Simulation summary

Q: What does r2SCAN+U give for cesium manganese oxide (Cs3Mn5O12) (space group Pm, No. 6)?
A: The cell volume per atom is 19.3 Å³ per atom.

Q: What does GGA-PBE give for the Co-Pt compound Co4Pt (space group Pnma, No. 62)?
A: The formation energy from the elements is -0.05 eV atom⁻¹.

Task: estimate the r²SCAN result for MnAuTe2 (space group I-42d).
Answer: net magnetic moment μ 1.00 Bohr magnetons per atom

Q: What does GGA-PBE give for BaB2O3F2 (space group P3, No. 143)?
A: The net magnetic moment μ is 0.00 Bohr magnetons per atom.

Q: What does r²SCAN give for YbEuPCl (space group P-3m1, No. 164) (remark: the magnetic order is undecided)?
A: The net magnetic moment μ is 1.75 Bohr magnetons per atom.

Task: estimate the r²SCAN result for nickel tin germanide (Ni4SnGe) (space group Pmn2_1, No. 31).
Answer: formation energy from the elements -0.15 eV atom⁻¹

Task: estimate the r2SCAN+rVV10 result for IrTeBr (space group P3m1, No. 156).
Answer: formation energy from the elements -0.30 eV atom⁻¹

Q: What does r²SCAN give for KLaP2S6 (space group Pc)?
A: The formation energy from the elements is -1.17 eV atom⁻¹.

Task: estimate the GGA-PBE result for Lu4B2O9 (space group P1, No. 1).
Answer: computed electronic band gap 4.38 eV

Q: What does r2SCAN+rVV10 give for Co2TiSi (space group Fm-3m)?
A: The cell volume per atom is 11.6 Å³ per atom.

Q: What does r2SCAN+rVV10 give for potassium lithium magnesium selenide (KLiMgSe2) (space group I-4m2, No. 119)?
A: The formation energy from the elements is -1.47 eV atom⁻¹.

Task: estimate the r2SCAN+D4 result for NbBr4 (space group Cc).
Answer: net magnetic moment μ 0.00 Bohr magnetons per atom

Q: What does r2SCAN+rVV10 give for HgBO2 (space group P2_1/c, No. 14)?
A: The theoretical density is 7.16 g cm⁻³ and the atomisation energy per atom is 4.91 eV atom⁻¹.

Q: What does r²SCAN give for thorium nickel antimonide (ThNiSb) (space group Pnma, No. 62)?
A: The formation energy from the elements is -0.85 eV atom⁻¹.

Q: What does r²SCAN give for PtCs2BrCl3 (space group Amm2, No. 38)?
A: The formation energy from the elements is -1.55 eV atom⁻¹.

Q: What does r²SCAN give for rubidium potassium indium fluoride (Rb2KInF6) (space group R3, No. 146)?
A: The formation energy from the elements is -2.97 eV atom⁻¹.

Q: What does r2SCAN+U give for CsFeSe2O8 (space group P-3m1, No. 164)?
A: The largest site-resolved magnetic moment is 4.05 μB, the saturation magnetisation μ_0M_s is 0.00 T and the FM stabilisation energy against the most favourable competing order is -9 meV per magnetic atom.

Q: What does r2SCAN+U give for lithium chromium vanadium oxide (LiCrVO3) (space group C2/m, No. 12)?
A: The largest site-resolved magnetic moment is 2.40 μB, the saturation magnetisation μ_0M_s is 0.00 T and the FM stabilisation energy against the most favourable competing order is -170.9 meV per magnetic atom.

Q: What does rev-vdW-DF2 give for lithium zirconium phosphide (Li2ZrP2) (space group P-3m1, No. 164)?
A: The formation energy from the elements is -0.99 eV atom⁻¹.

Q: What does r²SCAN give for the Ca-Co-Ni-Rh compound Ca2CoNi2Rh (space group C2/m, No. 12)?
A: The cell volume per atom is 15.9 Å³ per atom.

Task: estimate the a learned potential, which relaxed it where DFT didn't result for rubidium lead sulfide (Rb2Pb2S3) (space group C2/c, No. 15).
Answer: equilibrium volume predicted by a machine-learned interatomic potential 31.27 Å³ per atom, MLIP formation energy of the MLIP-relaxed structure -0.860 eV atom⁻¹ and energy relative to competing phases after MLIP-only relaxation -18 meV atom⁻¹

Q: What does HSE give for sodium silver fluoride (NaAg2F6) (space group P1, No. 1)?
A: The computed E_g^dir is 2.10 eV and the theoretical density is 3.99 g cm⁻³.

Task: estimate the r²SCAN result for thorium aluminum carbide (ThAl4C4) (space group I4/m, No. 87).
Answer: formation energy from the elements -0.34 eV atom⁻¹

Task: estimate the r²SCAN result for rock-salt CrS.
Answer: theoretical density 4.33 g cm⁻³, atomisation energy per atom 4.11 eV atom⁻¹ and total DOS at the Fermi energy 0.375 per eV per atom
In the lab, CrS (phase not stated) shows a density of 3.97 g/cm³ (powder) and a cohesive energy of 824 kJ/mol (heats of formation).

Q: What does r²SCAN give for CdSO4 (space group I4_1/amd, No. 141)?
A: The net magnetic moment μ is 0.00 Bohr magnetons per atom.

Q: What does r²SCAN give for magnesium aluminum chromium telluride (Mg2AlCr3Te8) (space group P-4m2, No. 115)?
A: The theoretical density is 5.54 g cm⁻³, the atomisation energy per atom is 3.00 eV atom⁻¹ and the total DOS at the Fermi energy is 0.251 per eV per atom.

Q: What does r2SCAN+U give for lithium iron oxide (Li5Fe4O9) (space group P1, No. 1)?
A: The theoretical density is 3.40 g cm⁻³ and the formation energy with respect to competing phases is 80 meV atom⁻¹.

Task: estimate the r²SCAN result for TaAuZn (space group F-43m).
Answer: theoretical density 13.82 g cm⁻³, atomisation energy per atom 3.88 eV atom⁻¹ and total DOS at the Fermi energy 0.297 per eV per atom

Task: estimate the DD-r2SCANH with spin-orbit coupling result for thallium platinum sulfide (TlPt2S3) (space group P-3m1, No. 164).
Answer: DD-r²SCANH E_g(min. direct) − E_g(fundamental) 0.12 eV

Q: What does r²SCAN give for LuOF (space group P4/nmm, No. 129)?
A: The theoretical density is 10.60 g cm⁻³ and the atomisation energy per atom is 6.70 eV atom⁻¹.

Task: estimate the r²SCAN result for BaZnSn (space group P63/mmc).
Answer: formation energy from the elements -0.64 eV atom⁻¹

Q: What does r²SCAN give for yttrium copper telluride (YCu3Te3) (space group R-3, No. 148)?
A: The formation energy from the elements is -0.61 eV atom⁻¹.